Computed values

compound & system & functional & remark & highest occupied eigenvalue aligned to the electrostatic vacuum potential on the atom's side [eV] & energy of the lowest unoccupied state referenced to the atom-side vacuum level [eV] \\
\hline
one Sn atom on free-standing monolayer 1H-WSe2 with two neighbouring Se vacancies in the upper face & where it lands from above, in a periodic sheet of 79 atoms & r2SCAN+rVV10 & - & -5.06 & -4.55 \\
single chromium adatom on suspended monolayer ZrS$_{2}$ (1T polytype) without defects & adatom at its adsorption site, supercell with 48 sheet atoms & r2SCAN+rVV10 & - & -5.10 & -4.98 \\
isolated Sr atom on suspended single-layer h-BN containing a hexavacancy (one hexagonal ring removed) & adatom at its adsorption site, supercell with 66 sheet atoms & HSE06+rVV10 on r2SCAN+rVV10 geometries & - & -5.37 & -2.78 \\
one Al adatom on free-standing monolayer 1H-MoS$_{2}$ with a 21.8° pentagon-heptagon tilt boundary containing Mo-Mo bonds & adatom at its adsorption site, supercell with 120 sheet atoms & HSE06+rVV10 on r2SCAN+rVV10 geometries & the cell has a second, opposite boundary & -5.62 & -5.13 \\
single Bi atom on free-standing ML 1H-WSe$_{2}$ with a pair of nearest-neighbour vacant Se columns & adatom at its adsorption site, supercell with 77 sheet atoms & r2SCAN+rVV10 & - & -5.09 & -4.74 \\
isolated Ag atom on substrate-free 1H-MoS$_{2}$ single layer with a through-thickness S divacancy, one S atom missing from each face at the same lateral site & adatom at its adsorption site, supercell with 79 sheet atoms & HSE06+rVV10 on r2SCAN+rVV10 geometries & - & -5.47 & -4.33 \\
one W atom adsorbed on 2% biaxially tensile-strained free-standing monolayer h-BN with a single B vacancy & adatom at its adsorption site, supercell with 71 sheet atoms & r2SCAN+rVV10 & - & -4.01 & -1.87 \\
single Al atom on suspended pristine single-layer h-BN, 2% biaxial tension applied & adatom at its adsorption site, supercell with 72 sheet atoms & HSE06+rVV10 on r2SCAN+rVV10 geometries & - & -3.37 & -2.23 \\